DFT results

According to HSE06, a substitutional cobalt atom (Co_Ge) in germanium (at the measured lattice, charge 0, spin 1/2, about C3v symmetry, nucleus: Ge with 4 Ge at 2.44 to 2.45 Å, 6.17 Å from the atom with the most spin, mean of 3 alike) (remark: may be spin-contaminated; the isotropic part lacks core polarization) has a ⁷³Ge Fermi contact hyperfine interaction of -9.50 MHz and a b(⁷³Ge) (hyperfine tensor with A∥ = a + 2b) of -0.44 MHz.

At the DD-PBE0 on HSE06 geometries level, a nitrogen substitutional on oxygen complexed with a nitrogen substitutional on oxygen (N_O–N_O) in alpha-quartz germanium oxide in P3_121 (charge +1, spin 1/2, about C1 symmetry, nucleus: Ge with 3 O at 1.72 to 1.75 Å and 1 N at 1.96 Å, 3.04 Å from the atom with the most spin) (remark: the isotropic part lacks core polarization) shows a ⁷³Ge Fermi contact hyperfine interaction of 4.50 MHz and a b(⁷³Ge) (hyperfine tensor with A∥ = a + 2b) of -0.63 MHz.

At the DD-PBE0 on HSE06 geometries level, a fluorine interstitial defect complexed with an oxygen interstitial defect (F_i–O_i) in zinc-blende Si0.5Ge0.5 (an ordered alloy, charge 0, spin 1/2, about Cs symmetry, nucleus: Ge with 4 Si at 2.40 Å, 3.83 Å from the atom with the most spin) (remark: this charge is never the stable one; sensitive to the k-mesh; the isotropic part lacks core polarization) shows a ⁷³Ge Fermi contact hyperfine interaction of -11.5 MHz and a b(⁷³Ge) (hyperfine tensor with A∥ = a + 2b) of -2.56 MHz.